DFT results

[DFT (r2SCAN)] Sr2VO4Cl [Pbcm]: elastic constant C11 = 106 GPa, elastic constant C12 = 33.0 GPa, elastic constant C13 = 13.1 GPa, elastic constant C22 = 125 GPa, elastic constant C23 = 36.3 GPa, elastic constant C33 = 109 GPa